We ran r²SCAN+rVV10 and r²SCAN on Sr5OS4 in I4 and found that its elastic stiffness C16 is -9.6 GPa.

We ran r²SCAN+U on Ca5Cr3O12Cl in P63, No. 173 (300 K) and found that its 50% quantile of the κL-weighted phonon frequency distribution is 48 1/cm and its 90% quantile of the κL-weighted phonon frequency distribution is 175 1/cm.